Calculated properties

Q: What does r2SCAN+rVV10 give for polar orthorhombic (Pca21) Hf0.5Zr0.5O2 with Cr on 12.5% of the cation sites and compensating vacancies on 3.12% of the O sites (stress-free, one quasi-random Hf14Zr14Cr4O62 cell, lowest unconstrained path found for polarization reversal in 32 formula units) (remark: not checked against measurements; the path passes a structure below both polar states; may not be the barrier out of the starting state; the saddle is unconfirmed)?
A: The ferroelectric switching energy barrier is 10.2 meV per formula unit.

Task: estimate the r2SCAN result for polar orthorhombic (Pca21) Hf0.5Zr0.5O2 with Y on 12.5% of the cation sites and W on 6.25% of the cation sites (stress-free, one quasi-random Hf13Zr13Y4W2O64 cell, uniform polarization reversal with oxygen crossing the cation planes, through Pbcm) (remark: not checked against measurements).
Answer: ferroelectric switching energy barrier 178.5 meV per formula unit, total energy change on polarization reversal with the dopant configuration frozen 2.7 meV per formula unit and spontaneous polarization P_s (half the switched charge along c) 74.0 μC cm⁻²

Task: estimate the r2SCAN+rVV10 result for polar orthorhombic (Pca21) Hf0.5Zr0.5O2 with Ga on 12.5% of the cation sites and compensating vacancies on 3.12% of the O sites ((001)-oriented film at 0% biaxial strain, single Hf14Zr14Ga4O62 special quasirandom structure, lowest unconstrained polarization-switching path found for 32 formula units) (remark: not checked against measurements).
Answer: ferroelectric switching energy barrier 67.6 meV per formula unit

Q: What does r2SCAN give for (Zn, Si)-codoped w-AlN with Zn on 16.7% and Si on 16.7% of cation sites ((0001)-oriented film at -3% biaxial strain, single Al32Zn8Si8N48 special quasirandom structure, lowest unconstrained polarization-switching path found for 48 formula units) (remark: not checked against measurements)?
A: The ferroelectric switching energy barrier is 93.9 meV per formula unit.

Q: What does r2SCAN give for polar orthorhombic (Pca21) Hf0.75Zr0.25O2 with Mg on 3.12% of the cation sites and compensating vacancies on 1.56% of the O sites (stress-free, one quasi-random Hf23Zr8MgO63 cell, uniform polarization reversal through the tetragonal structure) (remark: not checked against measurements)?
A: The ferroelectric switching energy barrier is 57.5 meV per formula unit, the total energy change on polarization reversal with the dopant configuration frozen is 9.2 meV per formula unit and the spontaneous polarization P_s (half the switched charge along c) is 48.5 μC cm⁻².

Task: estimate the HSE06 on r2SCAN+rVV10 geometries result for wurtzite AlN doped with 33.3% Y on the cation sites ((0001) film, +1% biaxial strain, Al32Y16N48 SQS cell, homogeneous polarization switching via the h-BN-like structure) (remark: not checked against measurements).
Answer: ferroelectric switching energy barrier 274.5 meV per formula unit

Task: estimate the LDA result for wurtzite AlN doped with Hf (6.25% of cation sites), charge-compensated by cation vacancies (2.08% of cation sites) ((0001) film, +1% biaxial strain, Al44Hf3N48 SQS cell, homogeneous polarization switching via the h-BN-like structure) (remark: not checked against measurements).
Answer: ferroelectric switching energy barrier 255.2 meV per formula unit, total energy change on polarization reversal with the dopant configuration frozen 2.0 meV per formula unit and spontaneous polarization P_s (half the switched charge along c) 123.8 μC cm⁻²

Task: estimate the LDA result for polar orthorhombic (Pca21) ZrO2 with Er on 6.25% of the cation sites and compensating vacancies on 1.56% of the O sites ((111) film, -2% biaxial strain, Zr30Er2O63 SQS cell, homogeneous polarization switching with polar and spacer layers interchanged) (remark: not checked against measurements).
Answer: ferroelectric switching energy barrier 29.4 meV per formula unit, total energy change on polarization reversal with the dopant configuration frozen 19.8 meV per formula unit and spontaneous polarization P_s (half the switched charge along c) 54.6 μC cm⁻²

Task: estimate the PBEsol result for (Ca, Si)-codoped w-AlN with Ca on 16.7% and Si on 16.7% of cation sites ((0001)-oriented film at 0% biaxial strain, single Al32Ca8Si8N48 special quasirandom structure, lowest unconstrained polarization-switching path found for 48 formula units) (remark: not checked against measurements).
Answer: ferroelectric switching energy barrier 63.6 meV per formula unit

Q: What does HSE06 on r2SCAN+rVV10 geometries give for wurtzite GaN doped with 33.3% Lu on the cation sites ((0001)-oriented film at -2% biaxial strain, single Ga32Lu16N48 special quasirandom structure, lowest unconstrained polarization-switching path found for 48 formula units) (remark: not checked against measurements)?
A: The ferroelectric switching energy barrier is 63.0 meV per formula unit.

Task: estimate the r2SCAN+rVV10 result for wurtzite ZnO with Li on 25% of the cation sites and Ga on 25% of the cation sites (stress-free, one quasi-random Zn24Li12Ga12O48 cell, uniform polarization reversal through the layered hexagonal structure) (remark: not checked against measurements).
Answer: ferroelectric switching energy barrier 70.2 meV per formula unit, total energy change on polarization reversal with the dopant configuration frozen 9.9 meV per formula unit and spontaneous polarization P_s (half the switched charge along c) 85.0 μC cm⁻²

Task: estimate the PBEsol result for polar orthorhombic (Pca2_1) ZrO2, La on 3.12% of cation sites, Sc on 3.12% of cation sites, compensating O vacancies on 1.56% of O sites (zero stress, single Zr30LaScO63 SQS, homogeneous polarization switching via Pbcm, O ions crossing the cation planes) (remark: not checked against measurements).
Answer: ferroelectric switching energy barrier 128.5 meV per formula unit, total energy change on polarization reversal with the dopant configuration frozen -1.9 meV per formula unit and spontaneous polarization P_s (half the switched charge along c) 65.4 μC cm⁻²

Task: estimate the r2SCAN result for (Be, Zr)-codoped w-GaN with Be on 16.7% and Zr on 16.7% of cation sites (zero stress, single Ga32Be8Zr8N48 SQS, homogeneous polarization switching via the nonpolar h-BN-like phase) (remark: not checked against measurements).
Answer: ferroelectric switching energy barrier 294.0 meV per formula unit, total energy change on polarization reversal with the dopant configuration frozen -0.8 meV per formula unit and spontaneous polarization P_s (half the switched charge along c) 123.1 μC cm⁻²

Q: What does r2SCAN give for polar orthorhombic (Pca21) HfO2 with Sc on 12.5% of the cation sites and compensating vacancies on 3.12% of the O sites ((001) film, +2% biaxial strain, Hf28Sc4O62 SQS cell, homogeneous polarization switching with polar and spacer layers interchanged) (remark: not checked against measurements)?
A: The ferroelectric switching energy barrier is 26.7 meV per formula unit, the total energy change on polarization reversal with the dopant configuration frozen is 24.3 meV per formula unit and the spontaneous polarization P_s (half the switched charge along c) is 41.8 μC cm⁻².

Q: What does LDA give for titanium-doped HfO2 in the polar Pca2_1 phase, Ti on 6.25% of cation sites ((001) film, +2% biaxial strain, Hf30Ti2O64 SQS cell, homogeneous polarization switching with polar and spacer layers interchanged) (remark: not checked against measurements; probably an upper bound)?
A: The ferroelectric switching energy barrier is 14.1 meV per formula unit.

Task: estimate the HSE06 on r2SCAN+rVV10 geometries result for polar orthorhombic (Pca21) Hf0.5Zr0.5O2 with Sr on 3.12% of the cation sites and compensating vacancies on 1.56% of the O sites ((001) film, -2% biaxial strain, Zr16Hf15SrO63 SQS cell, homogeneous polarization switching with polar and spacer layers interchanged) (remark: not checked against measurements).
Answer: ferroelectric switching energy barrier 60.3 meV per formula unit

Q: What does PBEsol give for polar orthorhombic HfO2 (space group Pca2_1) with 12.5% of the cations replaced by Al and 6.25% by W (stress-free, one Hf26Al4W2O64 SQS, homogeneous ferroelectric reversal along the tetragonal-mediated path) (remark: not checked against measurements; probably an upper bound; the tetragonal structure is distorted)?
A: The ferroelectric switching energy barrier is 16.1 meV per formula unit.

Task: estimate the r2SCAN+rVV10 result for tin-doped Hf0.5Zr0.5O2 in the polar Pca2_1 phase, Sn on 6.25% of cation sites (0% biaxially strained (111) film, disorder represented by a single Hf15Zr15Sn2O64 SQS, concerted polarization flip along the tetragonal pathway) (remark: not checked against measurements).
Answer: ferroelectric switching energy barrier 58.7 meV per formula unit, total energy change on polarization reversal with the dopant configuration frozen 1.3 meV per formula unit, spontaneous polarization P_s (half the switched charge along c) 52.2 μC cm⁻² and P_s (⊥ film plane) 30.5 μC cm⁻²

Q: What does PBEsol give for polar orthorhombic (Pca21) HfO2 with Be on 3.12% of the cation sites and compensating vacancies on 1.56% of the O sites (-2% biaxially strained (111) film, disorder represented by a single Hf31BeO63 SQS, concerted polarization flip along the tetragonal pathway) (remark: not checked against measurements; the tetragonal structure is distorted)?
A: The ferroelectric switching energy barrier is 47.5 meV per formula unit, the total energy change on polarization reversal with the dopant configuration frozen is -3.5 meV per formula unit and the spontaneous polarization P_s (half the switched charge along c) is 53.9 μC cm⁻².

Q: What does LDA give for wurtzite BeO doped with 16.7% Mg on the cation sites (stress-free, single Be40Mg8O48 special quasirandom structure, lowest-barrier path found without constraints for polarization reversal in 48 formula units) (remark: not checked against measurements)?
A: The ferroelectric switching energy barrier is 46.9 meV per formula unit.

Q: What does LDA give for polar orthorhombic HfO2 (space group Pca2_1) with 6.25% of the cations replaced by Sr and 6.25% by W (zero stress, single Hf28Sr2W2O64 SQS, homogeneous polarization switching via Pbcm, O ions crossing the cation planes) (remark: not checked against measurements)?
A: The ferroelectric switching energy barrier is 141.4 meV per formula unit, the total energy change on polarization reversal with the dopant configuration frozen is 0.6 meV per formula unit and the spontaneous polarization P_s (half the switched charge along c) is 67.9 μC cm⁻².

Task: estimate the LDA result for polar orthorhombic (Pca21) ZrO2 with Sc on 12.5% of the cation sites and compensating vacancies on 3.12% of the O sites ((001) film at 0% biaxial strain, one quasi-random Zr28Sc4O62 cell, lowest unconstrained path found for polarization reversal in 32 formula units) (remark: not checked against measurements).
Answer: ferroelectric switching energy barrier 5.5 meV per formula unit

Task: estimate the r2SCAN result for wurtzite GaN doped with 4.17% Fe on the cation sites (stress-free, single Ga46Fe2N48 special quasirandom structure, lowest-barrier path found without constraints for polarization reversal in 48 formula units) (remark: not checked against measurements).
Answer: ferroelectric switching energy barrier 117.1 meV per formula unit

Task: estimate the LDA result for polar orthorhombic (Pca21) HfO2 with Sc on 3.12% of the cation sites and P on 3.12% of the cation sites (stress-free, one quasi-random Hf30ScPO64 cell, uniform polarization reversal with oxygen crossing the cation planes, through Pbcm) (remark: not checked against measurements).
Answer: ferroelectric switching energy barrier 165.3 meV per formula unit, total energy change on polarization reversal with the dopant configuration frozen 0.1 meV per formula unit and spontaneous polarization P_s (half the switched charge along c) 73.7 μC cm⁻²

Task: estimate the LDA result for polar orthorhombic (Pca21) HfO2 with Y on 12.5% of the cation sites and compensating vacancies on 3.12% of the O sites ((001) film at 0% biaxial strain, one quasi-random Hf28Y4O62 cell, uniform polarization reversal with the polar and spacer layers swapping roles) (remark: not checked against measurements).
Answer: ferroelectric switching energy barrier 47.0 meV per formula unit, total energy change on polarization reversal with the dopant configuration frozen 44.2 meV per formula unit and spontaneous polarization P_s (half the switched charge along c) 43.3 μC cm⁻²

Q: What does HSE06 on r2SCAN+rVV10 geometries give for wurtzite AlN with Ca on 16.7% of the cation sites and Hf on 16.7% of the cation sites ((0001) film at -2% biaxial strain, one quasi-random Al32Ca8Hf8N48 cell, lowest unconstrained path found for polarization reversal in 48 formula units) (remark: not checked against measurements)?
A: The ferroelectric switching energy barrier is 34.8 meV per formula unit.

Task: estimate the LDA result for polar orthorhombic (Pca21) ZrO2 with Zn on 3.12% of the cation sites and compensating vacancies on 1.56% of the O sites (-2% biaxially strained (001) film, disorder represented by a single Zr31ZnO63 SQS, concerted polarization flip along the tetragonal pathway) (remark: not checked against measurements).
Answer: ferroelectric switching energy barrier 25.4 meV per formula unit, total energy change on polarization reversal with the dopant configuration frozen 9.2 meV per formula unit and spontaneous polarization P_s (half the switched charge along c) 56.7 μC cm⁻²

Task: estimate the r2SCAN result for (B, Y)-codoped w-AlN with B on 4.17% and Y on 4.17% of cation sites (zero stress, single Al44B2Y2N48 SQS, homogeneous polarization switching via the nonpolar h-BN-like phase) (remark: not checked against measurements).
Answer: ferroelectric switching energy barrier 270.4 meV per formula unit and total energy change on polarization reversal with the dopant configuration frozen -7.7 meV per formula unit

Q: What does HSE06 on r2SCAN+rVV10 geometries give for polar orthorhombic (Pca21) Hf0.5Zr0.5O2 with Be on 3.12% of the cation sites and compensating vacancies on 1.56% of the O sites ((111) film at -2% biaxial strain, one quasi-random Zr16Hf15BeO63 cell, lowest unconstrained path found for polarization reversal in 32 formula units) (remark: not checked against measurements)?
A: The ferroelectric switching energy barrier is 17.2 meV per formula unit.

Task: estimate the r2SCAN+rVV10 result for (Mg, Si)-codoped w-AlN with Mg on 16.7% and Si on 16.7% of cation sites ((0001)-oriented film at -2% biaxial strain, single Al32Mg8Si8N48 special quasirandom structure, lowest unconstrained polarization-switching path found for 48 formula units) (remark: not checked against measurements).
Answer: ferroelectric switching energy barrier 89.1 meV per formula unit

Q: What does HSE06 on r2SCAN+rVV10 geometries give for (Zn, Si)-codoped w-GaN with Zn on 8.33% and Si on 8.33% of cation sites ((0001) film, 0% biaxial strain, Ga40Zn4Si4N48 SQS cell, homogeneous polarization switching via the h-BN-like structure) (remark: not checked against measurements)?
A: The ferroelectric switching energy barrier is 558.5 meV per formula unit.

Task: estimate the HSE06 on r2SCAN+rVV10 geometries result for wurtzite ZnO with Zr on 4.17% of the cation sites and compensating vacancies on 4.17% of the cation sites (stress-free, one quasi-random Zn44Zr2O48 cell, uniform polarization reversal through the layered hexagonal structure) (remark: not checked against measurements).
Answer: ferroelectric switching energy barrier 90.2 meV per formula unit